gaseous WEtF5, name: ethylpentafluorotungsten by ωB97X-D3(BJ) -> Hirshfeld charge of the tungsten atom 0.92 e, q_Hirshfeld(Et) -0.01 e, Hirshfeld charge per F atom -0.18 e
shorted PbZr₀.₅Ti₀.₅O₃ FeCAP (P4mm phase, (001) orientation) with SrO-terminated SrRuO₃(001) on both sides, 17 cation planes thick, ending in (Zr,Ti)O2, ordered alloy, cubic perovskite SrRuO3 strained to fit the film, abrupt single-domain model by r²SCAN+rVV10 (remark: not checked against measurements) -> algebraically smaller principal strain of the electrode made commensurate with the film (compression negative) 1.7 %, first principal strain ε_1 of the electrode lattice-matched to the film (tension positive) 1.7 %
IrO2 (P42/mnm), r2SCAN structure by r²SCAN + Boltzmann transport with a constant mean free path (remark: this method missed its lab check) -> initial slope dρ_H/dB of the ordinary Hall resistivity for B ∥ a at 295 K (negative if electron-like) 1.61 ×10⁻¹⁰ m³/C, 295 K low-field ordinary Hall coefficient (B along c, electrons negative, holes positive) -0.909 ×10⁻¹⁰ m³/C, directional mean of the ordinary Hall coefficient for ω_cτ ≪ 1 at 295 K (R_H < 0 for electrons) 0.773 ×10⁻¹⁰ m³/C
amorphous InGaZnO4 with 6.9 OH per nm², bis(ethylcyclopentadienyl)ruthenium adsorbed on a full inhibitor layer of (dimethylamino)trimethylsilane (bound by SiMe3(NMe2) + H* → SiC3H9* + C2H7N; 3.4 per nm²), 1.16 nm² cell by transition-state theory on HSE06-D3(BJ)//r²SCAN+rVV10 (remark: not checked against measurements; crowded by its periodic images; one patch of a glass that a learned potential made; the slab has a lower form; with estimated vibrations) -> activation energy of non-dissociative desorption at 250 °C (Arrhenius) 0.66 eV, log10[k_des,mol (s⁻¹)] at 150 °C 10.4, log10[k_des,mol (s⁻¹)] at 250 °C 11.9, log10[k_des,mol (s⁻¹)] at 350 °C 12.9
H/Si(100)-(2×1) at one H per dimer atom, reaction PH2(tBu) → PH2* + tBu* (opening one of the surface's Si-Si bonds; PH2(tBu) = (tert-butyl)phosphine), 1.18 nm² cell by r²SCAN+rVV10 (remark: this method missed its lab check on barriers) -> activation energy E_a referenced to the adsorbed state 2.11 eV, ΔE‡ relative to the separated reactants 1.79 eV
transition state for diffusion of C into the Ru/Si-terminated CsCl-type RuSi(110) surface, 1.4 C atoms/nm², between its most stable site on the surface and that up to 2.15 Å deep by rev-vdW-DF2 -> C height above the topmost atoms of the clean surface -0.28 Å, nearest-neighbor C–Si distance 1.83 Å, nearest-neighbor C–Ru distance 2.00 Å, C Bader charge -1.18 e
zinc blende GaN with Ca on 8.33% of the cation sites and Ta on 4.17% of the cation sites, stress-free, one quasi-random Ga42Ca4Ta2N48 cell by HSE06 on r²SCAN+rVV10 geometries (remark: not checked against measurements) -> total energy difference with respect to the wurtzite phase 71.7 meV per formula unit
reaction MoH2Cp2* → MoH2(Cp)* + (Cp)* on Mo(110) precovered with 4.6 H per nm², 1.75 nm² cell by harmonic transition-state theory on optB88-vdW//rev-vdW-DF2 (remark: the same calculation in rev-vdW-DF2 missed its lab check on clean surfaces' barriers; may be too fast, as any rise to the separated fragments isn't counted) -> log₁₀ of the forward rate constant k_f (s⁻¹) at 200 °C 10.4, log₁₀ of the forward rate constant k_f (s⁻¹) at 300 °C 10.9, log₁₀ of the forward rate constant k_f (s⁻¹) at 400 °C 11.2, log₁₀ of the reaction probability per gas-surface collision at 300 °C, without blocking by the layer 0.0
(0001) face of beta-Si₃N₄ bearing 6.0 NH₂ and 6.0 NH species per square nanometre, N atom (in C2H11AlHfN3; bonded to 2 H, Al and Hf) of the adsorbed product of the step Hf-N-H* + AlMe3 → Hf-N-AlMe2* + CH4 (earlier: HfCl4 binds at N-H and loses Cl as HCl, then NH3 replaces the grafted group's Cl with NH2, releasing HCl (three times)), coverage 0.67 per nm² by HSE06 ΔSCF on r²SCAN+rVV10 geometries (remark: its lab check passed, but had no case like this; the product may have lower forms) -> N 1s BE (vs. E_vac of the adsorbate-free surface, one-point calibration to experiment) 401.88 eV, N 1s chemical shift referenced to the substrate's own N 1s line 1.44 eV
gaseous InMe2(OSiH3) by PBE0-D3(BJ) -> permanent electric dipole moment 3.61 D, HOMO level -7.54 eV, calculated H-L gap 6.49 eV, zero-point vibrational energy (ZPVE) 261.5 kJ/mol, standard molar entropy at 298 K 436 J/(mol K), harmonic wavenumber of the strongest infrared band 1006 1/cm
Al2O3 on As-terminated In0.5Ga0.5As(001), In atom (bonded to 3 As at 2.55 to 2.56 Å; 4.2 Å from the defect's centre; 5.7 Å into the In0.5Ga0.5As from the interface) at O on As's site with added H (charge +2; 3.0 Å into the In0.5Ga0.5As from the interface) in a stack by PBEsol ΔSCF on HSE06 geometries (remark: atoms' shifts narrowly missed their lab check; one small model of the interface; the alloy is an ordered stand-in) -> In 3d core-level shift relative to the mean binding energy inside defect-free In₀.₅Ga₀.₅As 0.69 eV, In 3d core-level shift in the initial-state approximation, relative to the average for atoms inside the In₀.₅Ga₀.₅As in the absence of the defect 0.75 eV, final-state shift ΔE_fin(In 3d) relative to the defect-free In₀.₅Ga₀.₅As interior mean -0.06 eV
tetragonal (P42/nmc) HfO2 with Y on 6.25% of the cation sites, Sc on 6.25% of the cation sites and compensating vacancies on 3.12% of the O sites, stress-free, one quasi-random Hf28Y2Sc2O62 cell by DFT-r2SCAN (remark: the same calculation in r2SCAN+rVV10 missed its lab check; the tetragonal cell is distorted, and is tetragonal only on average) -> ΔE relative to the polar Pca2_1 phase -5.5 meV per formula unit